1. Be4TeS3 in P-43m: rSCAN E_mix (ref. BeTe and BeS, both F-43m) 91.79 meV per atom
2. CdSnSe2 in R-3m, rhombohedral: PET-OMAD-S (machine-learned potential) formation energy -0.46 eV/atom
3. ordered Mg0.5Zn0.5O in R3m, rhombohedral: r²SCAN average volume per atom 11.8 Å³/atom
4. In4SbN3 in P-43m, cubic: revTPSS (remark: doubtful) density of electronic states g(E) within roughly 0.4 eV on either side of the Fermi level 0.259 states/eV per atom